compound  system  functional  remark  reactive adsorption energy from the gas (negative if exothermic) [eV]
CF₂ adsorption on NH₂- and H-covered Si(100)-2×1, one NH₂ and one H per dimer, all NH₂ on the same side of the row  coverage 0.85 per nm², reacted: CHF2 (with H from the surface, on N)  r²SCAN+rVV10  not checked against measurements; other products may be lower  -2.93
In(NMe2)3 adsorbed on α-cristobalite SiO2(101) with 4.9 single silanols per nm²  coverage 0.61 per nm², reacted: InC6H20N3 (with H2 from the surface, on O)  HSE06-D3//r²SCAN+rVV10  the same calculation in r2SCAN+rVV10 missed its lab check; counts from the monomer, though the vapour can be largely dimers  -3.69
HCOOH on hydroxylated monoclinic HfO₂(1̄11) with 2.3 terminal and 2.3 bridging OH per nm²  coverage 0.76 per nm², reacted: split into CHO2 (on Hf) and H (on O), 1 O-H bond opened  RPBE-D3//r²SCAN+rVV10  not checked against measurements; other products may be lower  -1.91